DFT results

At the PBEsol level, C_i⁰ in hafnium titanium silicide (HfTi2Si2) [P4/mbm, No. 127] (30-atom supercell) shows an average DOS within approximately ±0.4 eV of the Fermi level of 0.615 states/eV per atom.
According to PET-MAD-S 1.6 (machine-learned potential), Hf_Y (15-fold site) in yttrium arsenide (Y5As3) [P63/mcm, No. 193] (sublattice concentration 1/20) has a ΔE_sub of 1.30 eV.
At the PBEsol level, the (100) facet of Ta4Rh5 intermetallic [I4/mmm, No. 139] (d_slab = 12.6 Å) shows an average DOS within approximately ±0.2 eV of the Fermi level of 0.805 states/eV per atom.
At the r2SCAN+rVV10 level, a sheet of manganese chromium oxide (MnCr2O8) [P-3, No. 147] (2 layers thick) shows a total magnetic moment per atom of 0.27 Bohr magnetons per atom.
At the r²SCAN level, W substituting for Ta in K4Ta3NbO12 [Im-3m] (1 in 6) shows an a of 7.968 angstrom, a mean dopant-site bond length (CN = 6) of 1.943 angstrom and a volume change per atom of -0.577 %.
At the PBEsol level, the (100) surface of MgAuBiTe3 [P21/m] (8.4 Å film) shows a mean nearest-neighbour distance of 2.796 angstrom, a slab thickness d between the centres of the outermost atoms of 7.481 angstrom and a closest atom–atom distance of 2.699 angstrom.
At the HSE06 level, the (101) facet of Ti5AlPb2 intermetallic [I4/mcm, No. 140] (d_slab = 4.6 Å) shows an average DOS within approximately ±0.2 eV of the Fermi level of 0.656 states/eV per atom.
At the PBEsol level, Rh3Ag4 intermetallic [I4/mmm, No. 139] shows an average DOS within approximately ±0.4 eV of the Fermi level of 0.932 states/eV per atom, a spin polarisation near the Fermi level of -6.42 % and a maximum spin magnetic moment on a single atom of 0.375 μB.
According to HLE17, Cd3 Mg1 Se2 Te2 [Cmm2, No. 35] has a calculated band gap Eg of 1.66 eV.
At the PBEsol level, the (100) facet of tetragonal Cr2B (d_slab = 10.2 Å) shows a workfunction of 3.94 eV. Measurements on Cr2B (Fddd) find a work function of 2.46 eV (extrapolated to 0 K from linear high-temperature dependence).
At the HSE06 level, the (110) facet of strontium tin oxide (SrSnO3) [Cmcm, No. 63] (d_slab = 12.2 Å) shows a calculated band gap Eg of 3.45 eV. As measured, bulk SrSnO3 (Pnma) has a band gap of 4.16 eV.
According to r²SCAN, Cd_Mg (site 3 of 3) in barium magnesium tin germanide (Ba2Mg4Sn3Ge) [C222, No. 21] (sublattice concentration 1/12) has an a of 6.844 angstrom, a lattice constant b of 6.881 angstrom, a lattice constant c of 12.05 angstrom, a mean dopant-site bond length (CN = 5) of 2.873 angstrom and a volume change per atom of 0.167 %.
According to HSE06, the (010) facet of Bi4 S3 Se3 [Pmc21, No. 26] (d_slab = 11.5 Å) has a calculated lowest direct band-gap energy E_dir of 2.150 eV.
At the MS-B86bl level, the (100) surface of Y2Pd2In [P4/mbm] (3.8 Å film) (remark: doubtful: it includes the strain energy of another functional's geometry) shows a surface energy per unit area of 1.30 J m-2.
At the r2SCAN+rVV10 level, Li4H16As3PC4O12 [P1, No. 1] shows a V/N of 10.2 Å³/atom.
According to HSE12s, the (10-11) facet of Au3SnBi3 intermetallic [R-3, No. 148] (d_slab = 13.6 Å) has a workfunction of 4.10 eV.